Simulation summary

Task: estimate the r2SCAN result for a Ga atom (neighbours O at 1.80, 1.83 and 1.90 Å; H at 1.64 Å; nearest metal Zn at 3.07 Å; 1.64 Å from the defect) at an O vacancy holding two H (charge +2; as one H on metal and a hydroxyl; the missing O was bonded to 2 Ga and 1 Zn; nearest metals Ga at 1.8 Å, Zn at 1.9 Å, Ga at 2.4 Å, In at 2.8 Å and Zn at 3.6 Å) in amorphous InGaZnO4 (cooled at 270 K/ps) (remark: such values missed their lab check; a learned potential made the glass; includes a lasting rearrangement of the glass).
Answer: C_Q(⁷¹Ga) -16.8 MHz and EFG asymmetry parameter η 0.14

Q: What does HSE06 on r2SCAN geometries give for a Ga atom (bonded to 4 O; 3.77 Å from the defect) at an O vacancy holding one H (charge +1; as H on metal; the missing O was bonded to 3 Ga; nearest metals Ga at 1.7 Å, Ga at 1.9 Å, Ga at 2.5 Å, Ga at 3.1 Å and Ga at 3.5 Å) in a-Ga2O3 (remark: such values missed their lab check; a learned potential made the glass)?
A: The C_Q(⁷¹Ga) is -5.7 MHz.

Q: What does HSE06 on r2SCAN geometries give for a Ga atom (bonded to 5 O; to 4 O without the defect; 2.24 Å from the defect) at an O vacancy holding one H (charge +1; as H on metal; the missing O was bonded to 3 Ga; nearest metals Ga at 1.7 Å, Ga at 2.0 Å, Ga at 2.2 Å, Ga at 3.5 Å and Ga at 3.5 Å) in amorphous multicomponent oxide with In, Ga and Zn cations in a mole ratio of 1:3:2 (remark: such values missed their lab check; a learned potential made the glass)?
A: The C_Q(⁷¹Ga) is -23.7 MHz.

Task: estimate the r2SCAN result for a Ga atom (bonded to 4 O; 3.33 Å from the defect) at interstitial H (charge -1; as H on metal; nearest metals Ga at 1.6 Å, Ga at 2.1 Å, Ga at 3.0 Å, Ga at 3.1 Å and Zn at 3.3 Å) in amorphous GaZnO_x (Ga/Zn = 5/1) (remark: such values missed their lab check; a learned potential made the glass; usually not the lowest form at this charge; includes a lasting rearrangement of the glass).
Answer: C_Q(⁷¹Ga) -15.4 MHz and EFG asymmetry parameter η 0.32